Calculated properties

hexagonal Y10Sb3Te3 in P-62m
functional: r²SCAN+rVV10
B_0: 71 GPa

monoclinic ordered K1.5Na0.5WO4 in C2/c
functional: r²SCAN+rVV10
B_0: 33 GPa

monoclinic Sn3O4 in P2_1/c
functional: r²SCAN
B_0: 33 GPa

cubic GdTl3 in Pm-3m
functional: r²SCAN
B_0: 53 GPa

tetragonal ordered Hf0.2Ti0.8N in I4/m
functional: r²SCAN
B_0: 285 GPa

Ni3(AsO4)2 in Cmce
functional: r²SCAN
B_0: 154 GPa

monoclinic WGeAs in C2/m
functional: r²SCAN+rVV10
B_0: 169 GPa

tetragonal PdB2O4 in I-42d
functional: r²SCAN
B_0: 205 GPa

tetragonal CuHg2AlS4 in I-4
functional: r²SCAN+rVV10
B_0: 75 GPa

La3Sn2O in Pnma
functional: r²SCAN
B_0: 52 GPa

tetragonal In2AsTe in P4/mmm
functional: r²SCAN
B_0: 58 GPa

tetragonal ScSnO in P4/nmm
functional: GGA-PBEsol
B_0: 86 GPa

orthorhombic La4Pt3Ga in Pmm2
functional: r²SCAN
B_0: 77 GPa

tetragonal NiAu in P4/nmm
functional: r²SCAN
B_0: 170 GPa

rhombohedral Sc8Ti9InB36 in R-3m
functional: r²SCAN
B_0: 221 GPa

orthorhombic NiFeO(PO4) in Pnma
functional: r²SCAN+U+rVV10
B_0: 158 GPa

Na2MnSnO4 in P2/c
functional: r²SCAN+U
B_0: 105 GPa

rhombohedral ZnMnCl4 in R-3m
functional: r²SCAN+U+rVV10
B_0: 26 GPa

tetragonal ThCo2Ge2 in I4/mmm
functional: r²SCAN
B_0: 143 GPa

orthorhombic BaGd2NiO5 in Immm
functional: r²SCAN
B_0: 140 GPa

tetragonal Sc4AuGa3 in P4/mmm
functional: r²SCAN+rVV10
B_0: 93 GPa

hexagonal K6Na3AlSb4 in P6_3/mmc
functional: r²SCAN+rVV10
B_0: 20 GPa

orthorhombic CuPtPS2 in Cmc2_1
functional: r²SCAN
B_0: 129 GPa

tetragonal LiEu2Zn in P4/mmm
functional: r²SCAN+rVV10
B_0: 23 GPa